Simulation summary

Task: estimate the GGA-PBEsol result for orthorhombic Pt4Sn (space group Imma).
Answer: atomic volume 16.2 Å³/atom

Task: estimate the LDA result for trigonal MoCo3Si5(11-20) surface (space group P3m1) (7.5 Å film) (remark: doubtful: the k-mesh, or the interpolation on it, may be too coarse).
Answer: work function φ 5.07 eV

Q: What does LAK give for orthorhombic Rb2PdBr2ClI (space group Amm2)?
A: The atomic volume is 37.9 Å³/atom.

Task: estimate the GGA-PBEsol result for Sb(Zn) in orthorhombic ordered Cd0.75Zn0.25O (space group Pmn21) (1 in 4).
Answer: cell parameter a 7.147 angstrom, lattice parameter b 6.174 angstrom, unit-cell edge length c 5.511 angstrom, average nearest-neighbor distance at the 4-coordinate dopant site 2.085 angstrom and change in cell volume per atom 2.134 %

Q: What does r²SCAN give for neutral Ga(As) (site 2 of 2) in orthorhombic ordered GaAs0.375Sb0.625 (space group Amm2) (32-atom cell, from the pure elements)?
A: The E_form is 1.69 eV.

Task: estimate the HSE result for neutral Si(Ge) in orthorhombic ordered Si0.5Ge0.25Sn0.25 (space group I212121) (32-atom cell).
Answer: calculated maximum gap around the Fermi energy 0.788 eV and calculated HOMO-LUMO gap 0.788 eV

Q: What does optB88-vdW give for tetragonal Sr2PtNi3Sb4 (space group P-4m2)?
A: The average DOS within approximately ±0.4 eV of the Fermi level is 0.566 states/eV per atom.

Q: What does BEEF-vdW give for the (100) surface of Nb2Pd (space group I4/mcm) (12.6 Å film)?
A: The work function φ is 4.29 eV.

Task: estimate the WC result for orthorhombic dibarium silicate (space group Pnma) (remark: doubtful: it includes the strain energy of another functional's geometry).
Answer: heat of formation -3.17 eV/atom
As measured, it has a formation enthalpy of -2272.3 kJ/mol (orthorhombic, 298 K).

Q: What does MVS give for Cl(Fe) (site 2 of 2) in orthorhombic iron disilicide (1 in 16)?
A: The total spin magnetic moment of the cell is 0.981 Bohr magnetons and the highest spin magnetic moment among all atomic sites is 0.371 Bohr magnetons.

Q: What does r2SCAN+rVV10 give for a sheet of trigonal Mn2Ga2Se5 (space group P-3m1) (2 layers) (remark: not the ground state)?
A: The cleaving energy is 0.27 J m⁻².

Q: What does r2SCAN+SOC give for neutral V(In) (site 2 of 5) in monoclinic Ag3In5Sn (space group Cm) (27-atom cell, from the pure elements) (remark: doubtful: it includes the strain energy of another functional's geometry)?
A: The E_form is 0.41 eV.

Task: estimate the HISS result for YBiO4 (space group P2/c).
Answer: m_e* 0.44 m_e

Task: estimate the HSE result for Sr substituting for Ca in CaGa4 (space group I4/mmm) (1 in 9).
Answer: substitution energy -0.27 eV

Q: What does PBEsol+D3(BJ) give for monoclinic magnesium metagermanate (space group P21/m)?
A: The m_e* is 0.37 m_e.

Q: What does r2SCAN+D3(BJ) give for Te(Se) (site 4 of 4) in hexagonal ordered W0.75Mo0.25Se2 (space group P-6m2) (1 in 24)?
A: The calculated maximum gap around the Fermi energy is 0.891 eV and the calculated HOMO-LUMO gap is 0.891 eV.

Task: estimate the HSE result for Si(O) (site 3 of 4) in post-titanite CaGe2O5 (1 in 20).
Answer: calculated maximum gap around the Fermi energy 2.547 eV and calculated HOMO-LUMO gap 2.547 eV

Q: What does r²SCAN give for hexagonal strontium monotelluride(10-10) surface (space group P63/mmc) (4.0 Å film)?
A: The specific surface energy is 0.44 J m⁻².

Q: What does r2SCAN+D4 give for tetragonal InBi3Te4(100) surface (space group I4/mmm) (12.8 Å film) (remark: doubtful)?
A: The average DOS within approximately ±0.2 eV of the Fermi level is 0.473 states/eV per atom.

Task: estimate the vdW-DF-cx result for orthorhombic zinc germanium dinitride (space group Pna21) (remark: doubtful: it includes the strain energy of another functional's geometry).
Answer: heat of formation -0.44 eV/atom

Q: What does r2SCAN+D3(BJ) give for monoclinic Y6Zn3SiGe2 (space group C2/m)?
A: The atomic volume is 21.8 Å³/atom.

Task: estimate the HSE06+D3(BJ) result for Bi substituting for Hf (site 4 of 4) in Hf4TaSe5Te5 (space group P3m1) (1 in 12).
Answer: average DOS within approximately ±0.4 eV of the Fermi level 0.228 states/eV per atom

Task: estimate the DD-r2SCANH result for orthorhombic GaAl3P2As2 (space group Cmm2).
Answer: calculated maximum gap around the Fermi energy 2.158 eV and calculated HOMO-LUMO gap 2.158 eV

Task: estimate the OFR2 result for monoclinic MgHf4S8 (space group C2/m).
Answer: average DOS within approximately ±0.4 eV of the Fermi level 0.350 states/eV per atom